Simulation summary

Formula & Space group & Method & Remark & ΔE_mix vs. Pm3̄m CsCdBr₃ and Pm3̄m CsHgBr₃ [meV per atom] \\
\hline
Cs2CdHgBr6 & Fm-3m & DFT (PBEsol) & doubtful: the cell and its end members may not have kept one structure & 5.030 \\